Calculated properties

Within r2SCAN+rVV10, a (21-31)-oriented K$_2$Ba$_6$Cd$_7$Sn$_9$Ge$_{30}$ surface (R3) (remark: may be polar) is found to have a surface energy of 0.79 J/m².